Computed values

Fe incorporated on the Pd sublattice (site 2 of 3) in RhPd₃Te₆ (space group R3, no. 146) (sublattice concentration 1/12) was studied in r²SCAN (remark: doubtful), where its DOS within ~0.4 eV of EF equals 0.482 states/eV per atom.

Cr8BC3 (space group C2) was studied in r²SCAN, where its theoretical density equals 7.208 g cm⁻³, its average nearest-neighbor distance ⟨dNN⟩ equals 2.117 Å, its a equals 4.121 Å, its lattice constant b equals 14.15 Å, its unit-cell parameter c equals 4.170 Å and its conventional unit-cell parameter β equals 118.7 degrees.

Within r²SCAN, Se substituting for Te (site 2 of 4) in Pb5SnTe6 (space group P2/m) (1 in 12) (remark: doubtful: the cells may differ in a second way, such as a distortion that only some of them made, so their differences needn't come from the stated change) is found to have an a of 7.936 Å, a lattice constant b of 4.572 Å, a unit-cell parameter c of 11.34 Å, an avg. dopant–NN distance (6 neighbors) of 3.165 Å and a change in average atomic volume of -0.491 %.

Within HSE12, Pb incorporated on the In sublattice in Pt₇In (space group Fm3̄m, no. 225) (sublattice concentration 1/4) is found to have a DOS within ~0.4 eV of EF of 0.719 states/eV per atom.

the (100) YPdBC surface (space group P4/nmm, no. 129) (film thickness 7.4 Å) was studied in HSE06, where its DOS within ~0.2 eV of EF equals 0.208 states/eV per atom.

Pd₇Au₂ (space group P3̄1m, no. 162) was studied in PBEsol, where its DOS within ~0.4 eV of EF equals 1.421 states/eV per atom.

Ti₂SnS₄Te₂ (space group Cm, no. 8) was studied in M06-SX, where its calculated band-gap energy equals 0.00 eV.

α-Cu₃V₂O₈ (space group P1̄, no. 2) was studied in PBEsol+DMFT, where its largest local d moment surviving at long times in the paramagnet equals 0.875 μ_B.

Within PBEsol, the (010) BaAgF₆ surface (space group C2/m, no. 12) (film thickness 11.5 Å) is found to have a surface energy per unit area of 0.16 J m⁻².

Bi incorporated on the Se sublattice in SrLaAsSe (space group R3m, no. 160) (sublattice concentration 1/7) was studied in r2SCAN0 (remark: doubtful), where its net magnetic moment of the simulation cell (spin only) equals 1 μ_B.

Ti₁₂Al₄C₇P (space group P3̄m1, no. 164) (intermediate pair) was studied in PET-OMat-S (machine-learned potential), where its E_int of the pair (< 0 for attraction) equals 0.194 eV.

Within HSE06, Zr substituting for W in hexagonal WSi2 (space group P6222) (16.7% Zr) is found to have a calculated electronic gap between occupied and empty levels of 0.000 eV.